First-principles data

LaPbO2Br [I4mm] (-1% biaxial strain in the (001) plane) was studied in r²SCAN, where its calculated band gap equals 3.6 eV.
As measured, unstrained AgGaSe2 (I-42d) has a band gap of 1.81 eV (298 K, direct). AgGaSe2 [P42/m] (in the unit cell of AuGaSe2) was studied in GGA-PBEsol, where its calculated band gap equals 1.9 eV.
CdGaAlSeS2Te [P1] was studied in r²SCAN, where its calculated band gap equals 2.1 eV.
Within HSE, LaCu2Ga3 [P6/mmm] (-0.8% (10-10) biaxial strain) is found to have a calculated band gap of 0.0 eV.